Simulation summary

orthorhombic AsGa2In2N3 (space group #25), (100) in-plane biaxial strain of +1.5%, no out-of-plane cell relaxation
functional: PBEsol
E_strain: 5.655 meV atom⁻¹
mean in-plane normal stress in the tension-positive convention: 3.828 GPa

rhombohedral CdS3Zn2 (space group #146), biaxial ε_∥ = +1%, (0001) plane
functional: PET-MAD-S 1.6 (machine-learned potential)
E_strain: 1.447 meV atom⁻¹
mean in-plane normal stress in the tension-positive convention: 1.123 GPa

h-boron nitride, -0.8% axial strain in the [11-20] direction
functional: rev-vdW-DF2
E_strain: 1.570 meV atom⁻¹
uniaxial stress σ (positive in tension): -6.824 GPa

rhombohedral Ge2MgO6Zn (space group #146), biaxial ε_∥ = +1%, (0001) plane
functional: rigid-ion Morse (force field)
E_strain: 2.879 meV atom⁻¹
mean in-plane normal stress in the tension-positive convention: 4.640 GPa